At the r²SCAN level, Y5Si3 deposited on 3C-SiC(110) shows an interface energy of 1.83 J/m².

At the r²SCAN level, Ni3Si deposited on Si(001), with interfacial Al shows an interface energy of 0.65 J/m².

According to r²SCAN, RhGa deposited on diamond(110) has an interface energy of 4.15 J/m².

According to r²SCAN, Ni3Si deposited on Si(110), with interfacial P has an interface energy of 0.47 J/m².

At the r²SCAN level, RhSn2 on AlGaN2(0001) shows an interface energy of 1.57 J/m².

At the r²SCAN level, Er deposited on ZnS(001) shows an interface energy of -3.79 J/m².

According to r²SCAN, α-FeSi2 deposited on Si(001), with interfacial Te has an interface energy of 1.30 J/m².

According to r²SCAN, Nb on SiGe(110) has an interface energy of 0.11 J/m².

At the r²SCAN level, Sr deposited on InP(110) shows an interface energy of -2.64 J/m².

According to r²SCAN, Hf2Ga deposited on 3C-SiC(110) has an interface energy of 1.74 J/m².

According to r²SCAN, Ti5Si3 deposited on Si(001), with interfacial N has an interface energy of 0.52 J/m².

At the r²SCAN level, RhSi deposited on InGaAs2(001) shows an interface energy of 1.29 J/m².

According to r²SCAN, Mo3Ge deposited on diamond(001) has an interface energy of 4.32 J/m².

At the r²SCAN level, TaSi2 deposited on CdS(10-10) shows an interface energy of 1.67 J/m².

At the r²SCAN level, Ni deposited on CdS(0001) shows an interface energy of 0.82 J/m².

According to r²SCAN, NbB deposited on H-terminated diamond(110) has an interface energy of 2.60 J/m².

According to r²SCAN, IrSn2 on β-Ga2O3(001) has an interface energy of 1.33 J/m².

At the r²SCAN level, PtAl2 deposited on AlN(0001) shows an interface energy of 2.04 J/m².

According to r²SCAN, GdSi2 deposited on Si(110), with interfacial Al has an interface energy of 0.65 J/m².

At the r²SCAN level, PtSn on 4H-SiC(0001) shows an interface energy of 1.34 J/m².

At the r²SCAN level, Mo2S3 deposited on GaN(000-1) shows an interface energy of 1.63 J/m².

At the r²SCAN level, ZrSi2 deposited on Si(110), with interfacial As shows an interface energy of 1.10 J/m².

According to r²SCAN, VPt on AlAs(001) has an interface energy of 0.80 J/m².

According to r²SCAN, LaIr2 deposited on InAs(110) has an interface energy of 0.22 J/m².

At the r²SCAN level, Sc3Si5 deposited on AlGaSb2(110) shows an interface energy of 0.50 J/m².

At the r²SCAN level, NbCo2Ga deposited on β-Ga2O3(100) shows an interface energy of 1.70 J/m².

According to r²SCAN, NiSi2 deposited on ZnS(110) has an interface energy of 1.16 J/m².

According to r²SCAN, Hf2Au deposited on O-terminated diamond(111) has an interface energy of -7.22 J/m².

At the r²SCAN level, Mg2Y deposited on Si(111) shows an interface energy of -0.17 J/m².

At the r²SCAN level, Bi deposited on N-terminated diamond(110) shows an interface energy of 6.30 J/m².

At the r²SCAN level, YAu deposited on AlGaN2(000-1) shows an interface energy of 0.50 J/m².

At the r²SCAN level, LaSn3 on CdSe(0001) shows an interface energy of -0.37 J/m².